DFT results

1. C12H8CaN2O6 (P21/c): r2SCAN+rVV10 valence-band separation Ev1 − Ev2 0.00 eV
2. Cs2MgCd2Te4 (C2/m): r2SCAN+rVV10 valence-band separation Ev1 − Ev2 0.00 eV
3. Na5InS4 (P21/m): r²SCAN valence-band separation Ev1 − Ev2 0.15 eV
4. Er2CI2 (P-3m1): r2SCAN+rVV10 valence-band separation Ev1 − Ev2 0.00 eV
5. CaPdTeO6 (P-31c): r²SCAN valence-band separation Ev1 − Ev2 0.00 eV
6. La4O3N2 (C2/m): r²SCAN valence-band separation Ev1 − Ev2 0.06 eV
7. α-LiUO2(AsO4): r²SCAN valence-band separation Ev1 − Ev2 0.01 eV
8. Hf3Ni3As4 (I-43d): r²SCAN valence-band separation Ev1 − Ev2 0.00 eV
9. ZnInAsSe (R3m): r2SCAN+rVV10 valence-band separation Ev1 − Ev2 0.00 eV
10. Cs2K3TlCl6 (C2/m): r2SCAN+rVV10 valence-band separation Ev1 − Ev2 0.63 eV
11. RbLiCeCl6 (P-31c): r2SCAN+rVV10 valence-band separation Ev1 − Ev2 0.00 eV
12. SrPdV2O8 (P-3m1): r²SCAN valence-band separation Ev1 − Ev2 0.07 eV
13. Ba2Sr2Bi2Se (I4/mmm): r2SCAN+rVV10 valence-band separation Ev1 − Ev2 0.10 eV
14. CaBi2Ta2O9 (calcium bismuth tantalate) (C2/m): r²SCAN valence-band separation Ev1 − Ev2 0.01 eV
15. KNaCdSnS4 (I-4): r2SCAN+rVV10 valence-band separation Ev1 − Ev2 0.41 eV
16. wurtzite-stannite Ag2ZnGeS4: r²SCAN valence-band separation Ev1 − Ev2 0.04 eV
17. Sc2Br2Cl (C2/m): r2SCAN+rVV10 valence-band separation Ev1 − Ev2 0.16 eV
18. LiBS3 (Pnma): r²SCAN valence-band separation Ev1 − Ev2 0.10 eV
19. Na3Li2IO6 (C2/m): r²SCAN valence-band separation Ev1 − Ev2 0.10 eV
20. HgBrF5 (C2/c): r2SCAN+rVV10 valence-band separation Ev1 − Ev2 0.28 eV
21. LiGaHfCl6 (P-31c): r2SCAN+rVV10 valence-band separation Ev1 − Ev2 0.57 eV
22. Pd2In2O7 (Fd-3m): r²SCAN valence-band separation Ev1 − Ev2 0.00 eV
23. Na2CdPtO4 (P2/m): r²SCAN valence-band separation Ev1 − Ev2 0.87 eV
24. antifluorite dimagnesium carbide: r²SCAN valence-band separation Ev1 − Ev2 0.00 eV